DFT results

Calculations on CH3CHC/Rh(111) with rev-vdW-DF2 yield a shortest C–Rh bond length between adsorbate and surface of 1.97 angstrom, a maximum C-C bond length within the adsorbate of 1.50 angstrom and an intra-adsorbate C–H bond length of 1.10 angstrom.